Simulation summary

KCrH3 (Pm-3m) / r2SCAN / lowest optical phonon at the zone centre (negative if imaginary) 181.4 cm⁻¹
Cd3Mg3SeTe5 (Cm) / PET-OMat-S (machine-learned potential) / lowest optical phonon at the zone centre (negative if imaginary) 27.68 cm⁻¹
sodium lutetium sulfide (R-3m), +3.6% shear strain between [1-100] and [11-20] / PET-OMat-S (machine-learned potential) / lowest optical phonon at the zone centre (negative if imaginary) 108.2 cm⁻¹
HgCd2S2Se (P3m1) / PET-OMat-S (machine-learned potential) / lowest optical phonon at the zone centre (negative if imaginary) 27.07 cm⁻¹
Sr2LuIn (Fm-3m) / PET-OMat-S (machine-learned potential) / lowest optical phonon at the zone centre (negative if imaginary) 53.76 cm⁻¹
Mn2NiSn (Ama2) / PET-OMat-S (machine-learned potential) / lowest optical phonon at the zone centre (negative if imaginary) 113.7 cm⁻¹
Cd5Sn (R32) / PET-OMat-S (machine-learned potential) / lowest optical phonon at the zone centre (negative if imaginary) 28.93 cm⁻¹
Pb2SnHfO6 (P4mm) / SevenNet-l3i5 (machine-learned potential) / lowest optical phonon at the zone centre (negative if imaginary) -72.61 cm⁻¹